Simulation summary

W [Pm-3n], tantalum diffusion via vacancies, W-site substitutional–vacancy pair, vacancy also on the W site; r²SCAN (remark: not checked against measurements); migration barrier Em (∥ [100]) 3.28 eV; upper-bound activation energy for migration in three dimensions 3.40 eV; highest transition-state energy among the impurity hops, referenced to the ground-state impurity–vacancy complex 1.20 eV; vacancy–solute binding energy, positive for attraction 0.13 eV
individual Au adatom on Al(111) at +1.5% (tensile) in-plane biaxial strain; GGA-PBEsol (remark: not checked against measurements); minimum activation energy for surface diffusion by hopping 0.087 eV; exchange-mechanism migration barrier of the adatom at the surface 0.458 eV
reaction SiH3N(CH3)2* → N(CH3)2* + SiH3* on Si-terminated PtSi(011) (axes b < a < c) precovered with 3.8 PF3 per nm², slab area 1.58 × 10⁻¹⁴ cm² per cell; optB88-vdW//rev-vdW-DF2 (remark: the same calculation in rev-vdW-DF2 missed its lab check on clean surfaces' barriers; the barrier may be far too high, as the path may not begin at the reactant's lowest pose; counts from the reactant's rearranged layer; the top may be too high, as its layer is in a higher form than the reactant's; any barrier to entering the layer is left out); ETS relative to the gas-phase reactant -0.31 eV
hydroxylated α-cristobalite SiO2(101) (single silanols, 4.9 OH/nm²), band of the bend of OH bonded to Si (the higher in wavenumber of 2 such; one mode per cell) at the reacting site after the step O-Hf(C5H5)(OH)2* + H2O → O-Hf(OH)3* + CpH (earlier: HfCp(NMe2)3 binds at O-H and loses NMe2 as HNMe2, then H2O replaces the grafted group's NMe2 with OH, releasing HNMe2 (twice)), computational cell 1.6 nm² in area; GGA-PBEsol (remark: such values missed their lab check in r2SCAN+rVV10; the product may have lower forms); harmonic normal-mode frequency 1133 cm^-1
the reaction CH3CH2I* → C2H5* + I* on Ir(111) precovered with 1.9 (EtCp) per nm², 1.61 nm² cell; harmonic transition-state theory on rev-vdW-DF2 (remark: this method missed its lab check on clean surfaces' barriers; further bonds break past the saddle); log10 of the rate constant of the forward reaction in s⁻¹ at 200 °C 10.0; log10 of the rate constant of the forward reaction in s⁻¹ at 300 °C 10.5; log10 of the rate constant of the forward reaction in s⁻¹ at 400 °C 10.9; log10 of the backward rate constant in site⁻¹ s⁻¹ at 300 °C and unit coverages -0.4
HfC [Fm-3m], Pt migration by the vacancy mechanism, on C's site, paired with a vacancy of C; optB86b-vdW on r2SCAN geometries (remark: the same calculation in r2SCAN missed its lab check); extrinsic diffusion activation energy (fixed vacancy concentration) 3.74 eV
As1 Ga1, copper–arsenic complex (Cu_Ga–As_Ga), ground-state configuration in each charge state; r²SCAN; V_rel (q = -1, EF = VBM) 2.0 Å^3; relaxation volume in charge state -1 with the Fermi level at the conduction band minimum -15.8 Å^3; gradient of formation energy against tensile biaxial strain, (001) plane, charge -1, p-type limit (EF at VBM) -10 meV/%; rate of change of the formation energy with uniaxial-stress tensile strain along [110], q = -1, Fermi energy at the valence band edge, lowest value over orientations -13 meV/%; formation energy change per unit tensile strain under [110] uniaxial stress, highest value over orientations, q = -1, EF at the valence band maximum 3 meV/%
Be on Ta's site in amorphous TaB2, mean over sites; r²SCAN (remark: not checked against measurements; a learned potential made the glass; some hops differ from the host atom's; only 2 sites gave a value; sites were chosen for an easy hop of the host's atom); vacancy binding energy, Eb, with a neighbouring Ta vacancy (positive if attractive) -0.23 eV
a single Mg adatom at a B step (with a triangular microfacet) of Ru(0001); GGA-PBEsol; closest Ru contact distance at the base of the step 2.73 Å; Bader atomic charge at the step foot 1.27 e; magnitude of the Hirshfeld-partitioned spin moment at the step foot 0.00 Bohr magnetons
P_Ti at the coincidence-site interface between C54 TiSi2(001) and WC-structure TaN(0001) terminated by Ta, lowest-energy site, 1 solute per 1.38 nm², 7:19 surface-cell match, 4.2° rotation, TaN strained -1.2% and -1.8%, a < b < c setting; r²SCAN (remark: an idealized interface, with no sites tried inside the TaN; the host has moments that may be an artifact); smallest P-Si spacing around the P solute 2.24 Å; smallest P-Ti spacing around the P solute 2.71 Å; smallest P-Ta spacing around the P solute 2.89 Å; Q_Bader(P solute) -1.53 e; V_Vor(P solute) 17.2 Å^3
step ZrCl4* + SiI3* → ZrCl3* + SiClI3* on the Si-terminated (021) facet of ZrSi2 (axes c < a < b); optB88-vdW//rev-vdW-DF2 (remark: the same calculation in rev-vdW-DF2 missed its lab check; close to its periodic image, so may depend on the cell's size; only an estimate, as no saddle converged; further bonds break past the saddle); transition-state energy relative to the separately adsorbed reactants 1.02 eV
Si dangling bond with three N back-bonds plus an added Br atom near the interface between Si3N4 and the polar faces of GaN, 1.0 Å into amorphous Si3N4 from interface 2 (N face, (000-1), of GaN); HSE (remark: one site in one model; the site was built around H, so may be tight; a lower structure may be missing; the defect moves or rebonds away from this site; not checked against measurements); Eb(Br) at constant q = +1 (vs. free Br atom, Eb > 0 means bound) 1.24 eV; Eb(Br) at constant q = 0 (vs. free Br atom, Eb > 0 means bound) 2.57 eV; Br binding energy Eb (free-atom reference, positive if bound, EF at GaN midgap) 1.24 eV; bromine binding energy referenced to the isolated atom in the n-type limit (Fermi energy at the CBM of GaN, positive if favorable) 2.57 eV
bare monoclinic ZrO2(-111), reaction WF5* → WF4* + F* (further dissociation; following WF6 → WF5* + F*; the grafted W is bonded to two O of the surface), slab model with a 1.33 nm² lateral cell; r2SCAN+rVV10 (remark: not checked against measurements); reaction barrier 0.39 eV; activation energy of the reverse reaction 0.47 eV
fluorite CaF2, nickel hopping between interstitial positions, path: the lowest for long-range travel, charge 0; GGA-PBEsol (remark: not checked against measurements); lowest principal component of the activation elastic dipole tensor, transition state minus the orientation average of the ground state (positive if the crystal expands) -7.4 eV; ΔP2 (ΔP1 ≤ ΔP2 ≤ ΔP3), principal values of the saddle-point elastic dipole minus the orientation-averaged ground-state dipole, positive = expansive -5.2 eV; largest principal value of the saddle-point elastic dipole tensor relative to the orientationally averaged ground-state dipole tensor (positive for lattice expansion) -2.5 eV
gaseous SiCl3(O2CH), name: trichloro(formato)silane; G0W0@ωB97X-D3(BJ)//ωB97X-D3(BJ); binding energy of occupied level 7, counted from the highest, with levels of like energy grouped 13.4 eV; binding energy of occupied level 8, counted from the highest, with levels of like energy grouped 14.4 eV; binding energy of occupied level 9, counted from the highest, with levels of like energy grouped 15.2 eV; binding energy of occupied level 10, counted from the highest, with levels of like energy grouped 16.6 eV; binding energy of occupied level 11, counted from the highest, with levels of like energy grouped 16.9 eV; binding energy of occupied level 12, counted from the highest, with levels of like energy grouped 17.8 eV
O_i point defect near the interface of a-HfO2 on a-Al2O3, d = 3.1 Å from interface 1 into a-HfO2, first shell: 2 Hf / 1 O (charge +2), 3 Hf (charge -2); r²SCAN (remark: one site in one model; a metastable level in HSE06; the glass itself may hold the carrier; includes a wider rearrangement of the stack; the defect moves or rebonds away from this site; not converged with the cell's size; the same calculation in HSE06 missed its lab check); thermodynamic charge-state transition energy (0/-1) measured from the valence band top of amorphous HfO2 0.82 eV; thermodynamic charge-state transition energy (-1/-2) measured from the valence band top of amorphous HfO2 0.53 eV
AlAs (F-43m) with Cd on 3.12% of the Al sites (6.8×10²⁰ cm⁻³), periodic array of neutral dopants, at the undoped r2SCAN lattice, no spin-orbit coupling; HSE06 on r2SCAN geometries (remark: not checked against measurements); host-core-aligned shift of the valence band maximum (VBM) with doping 0.160 eV; remaining spectral weight at the top of the valence band 83 %; Cd-projected weight of the valence-band edge 4.9 %; conduction-band shift ΔEc relative to the undoped crystal, aligned at the host cores 0.054 eV; spectral weight retained by the conduction band edge 98 %; Cd-projected weight of the conduction-band edge 1.3 %
bilayer of ZrSSe (S-Zr-Se from the bottom) with its upper layer shifted 5/6 of the cell's long diagonal from AbC CaB stacking, sites lettered from the bottom, anions upper-case, AbC AbC at 1/3; r2SCAN+rVV10 (remark: not checked against measurements); relative stacking energy (AbC AbC taken as zero) 54.24 meV per unit cell; vertical distance between the nearest atomic planes of adjacent layers 3.423 Å; out-of-plane potential difference (top minus bottom, in vacuum) -149.2 mV
surface step Si3H8* → SiH3SiH2* + SiH3* on Si-terminated tetragonal MoSi2(112) with a preadsorbed F coverage of 14.5 nm⁻², slab area 1.24 × 10⁻¹⁴ cm² per cell; optB88-vdW//rev-vdW-DF2 (remark: the same calculation in rev-vdW-DF2 missed its lab check on clean surfaces' barriers; the surface itself rearranges; the layer rearranges into a lower form than its reference; the layer has a lower arrangement that the search missed; counts from the reactant's rearranged layer; may include a further rebuilding of the surface; no saddle, and the path may rise further); peak energy of the proposed reaction pathway with respect to the adsorbed reactant 2.53 eV
elementary step cyclo[CCHCH2CH2CHCHCHCH]* → cyclo[CCHCH2CHCHCHCHCH]* + H* on the Al/Cu-terminated θ-CuAl2(101) surface; RPBE//rev-vdW-DF2 (remark: not checked against measurements); energy change of the surface reaction, each species adsorbed on its own 0.27 eV
unmodified NiAl (110) surface, ordered monolayer of the phosphonic acid C4H11O3P (R-PO(OH)2 → RPO3H* + ½ H2, R = butyl), 4.33 molecules/nm², 1 per cell; optB88-vdW on rev-vdW-DF2 geometries (remark: not checked against measurements); average reaction energy per adsorbate (uncoated surface and gas as reference, negative = favourable) -2.93 eV
gas-phase dissociation Ni(CO)2(CNMe) → Ni(CO)2 + CNMe, CNMe: methyl isocyanide; CCSD(T)//ωB97X-D3(BJ) (remark: not checked against measurements; some of this molecule's thresholds have a large triples correction); bond dissociation energy (BDE) at 0 K 1.67 eV
cleavage of the Si–N bond in the cluster model Si(SiH3)3–NHSiH3 of silicon-rich nitride by H3PO4 in water, 3 additional explicit water molecules, 1 M etchant, direct pathway without adduct formation; LC-ωPBE-D3(BJ)/SMD//B3LYP-D4 (remark: this method missed its lab check; the change with temperature is unreliable; rough, as its top isn't a saddle; ωB97M-V's Si-N barriers are far below those from measured etch rates); log10 of the Eyring rate constant per bond (s⁻¹) at 80 °C and 1 M etchant 3.4; log10 of the Eyring rate constant per bond (s⁻¹) at 160 °C and 1 M etchant 3.3
bare Au(111) surface, ordered monolayer of the alcohol C8H18O (R-OH → RO* + ½ H2, R = octyl), 5.49 molecules/nm², 2 per cell; rev-vdW-DF2 (remark: not checked against measurements; without the herringbone reconstruction); average reaction energy per adsorbate (uncoated surface and gas as reference, negative = favourable) 0.24 eV; grafting energy per unit area from the vapour onto the ungrafted surface (negative = favourable) 1.3 eV/nm²; work function of the unfunctionalized surface 5.48 eV
Si2 Ti1 [Cmcm], gallium diffusion via vacancies, replacing silicon, paired with a silicon vacancy, with a < c < b; r²SCAN (remark: not checked against measurements; activation energies built on it missed their lab check); migration barrier Em (∥ [100]) 0.87 eV; upper-bound migration barrier for diffusion in the (010) plane 0.88 eV; upper-bound activation energy for migration in three dimensions 1.92 eV; highest transition-state energy among the impurity hops, referenced to the ground-state impurity–vacancy complex 0.61 eV
Si, antimony–carbon complex (Sb_Si–C_Si), total magnetic moment 1 μB for q = 0 and 0 μB for q = -1; HSE (remark: such barriers missed their lab check, and real ones can be far lower); classical electron trapping barrier from configuration-coordinate potential energy curves, defect charge 0 before capture 0.04 eV; Marcus barrier height for electron trapping at the defect with charge 0 0.04 eV; Marcus hole-capture barrier, q = -1 1.12 eV
hydroxylated alpha-phase Al2O3 (0001) with 15.3 × 10¹⁴ bridging OH groups per cm², C atom (in a molecule with no bond to the surface; bonded to H and 2 C; one of 5 alike) of intact adsorbed benzaldehyde, adsorption density 0.73 nm⁻²; r2SCAN on r2SCAN+rVV10 geometries (remark: less sure, as electrons probably drifted into a level that the hole pulls down); Bader charge of C with the core hole (hole charge included) -1.22 e; adsorbate Bader electron gain in the core-hole state (overstates charge transfer) 0.15
near-interface O vacancy in Al2O3/Al0.25Ga0.75N(0001), 2.9 Å into the amorphous Al2O3 from interface 2, the N face, (000-1), of Al0.25Ga0.75N against Al2O3, total charge +1, reaction: H in the O vacancy → the vacancy + H on a nearby anion; r2SCAN + transition-state theory with a kT/h prefactor (remark: one path at one site in one model; not checked against measurements); log10 kf (kf in s⁻¹, ZPE-corrected) at 125 °C -16.2; log10 kf (kf in s⁻¹, ZPE-corrected) at 400 °C -4.1; log10 of the ZPE-corrected reverse rate constant in s⁻¹ at 125 °C 10.6; log10 of the ZPE-corrected reverse rate constant in s⁻¹ at 400 °C 11.8
Al1 In1 P2 [P-4m2], nitrogen dopant on a phosphorus site (N_P); DD-RSH-CAM; dNN(N–Al) at q = -1 1.93 Å; N displacement from the ideal lattice site, charge state -1 0.15 Å
CuGaP2Se6 (monolayer, CuInP2S6-type), homogeneous polarization reversal with the lattice held fixed; HSE06 on r2SCAN+rVV10 geometries (remark: not checked against measurements; not at this method's own saddle); switching energy barrier 93.94 meV per 10-atom cell
interstitial H in non-crystalline In-W oxide of metal ratio In:W = 5:1, Fermi energy at EC, chemical potential set by ½H2; r²SCAN (remark: a learned potential made the glass; the activation energy is too high, to judge by measurements on In-Ga-Zn oxides); SD over samples of E_f,min + Em,LR, q = +1 0.11 eV
clean Cu(111) surface, Ta atom (in Cl4Ta; bonded to 4 Cl, and to 4 Cu of the surface) of the adsorbed product of the step TaCl5 → TaCl4* + Cl*, adsorption density 1.14 nm⁻²; RPBE ΔSCF on r2SCAN+rVV10 geometries (remark: not checked against measurements; the product may have lower forms; less sure for a transition metal in a compound); Ta 4f7/2 BE shift from Ta with 5 bonded Cl neighbors in TaCl5 vapor (WF of the adsorbate-free surface added) -4.53 eV